Simulation summary

| crystal | case | method | remark | Ta–vacancy exchange barrier for a neighbouring Ta atom [eV] |
|---|---|---|---|---|
| Ta vacancy (V_Ta) in amorphous Ta40W35Si25 | mean over sites | PBEsol on r²SCAN geometries | not checked against measurements; a learned potential made the glass; only 2 sites gave a value; sites were chosen for an easy hop of the host's atom | 0.87 |